Simulation summary

r2SCAN+U gives wüstite (iron(II) oxide) a bulk modulus of 159 GPa. Experiment gives it a bulk modulus of 150 GPa (wüstite, 298 K, DAC XRD compression).